Calculated properties

At the DFT (PBEsol) level, triclinic ReWCr₁₀ (P-1) ((001)-plane biaxial strain: +2%) shows a volume of 12.2 Å³/atom.

According to DFT (r2SCAN), monoclinic BaAuAg (C2/m) (-2.25% [100] uniaxial strain) has a volume of 28.5 Å³/atom.